We ran TPSS on InGa₂Al₂P₅ (Pm) (remark: doubtful: it includes the strain energy of another functional's geometry) and found that its energy of mixing from Ga3Al2P5 and In3Al2P5 in the Cm structure is 7.975 meV/atom. When In2GaAl2P5 (Cm) is calculated with TPSS (remark: doubtful: it includes the strain energy of another functional's geometry), the energy of mixing from Ga3Al2P5 and In3Al2P5 in the Cm structure is 11.84 meV/atom.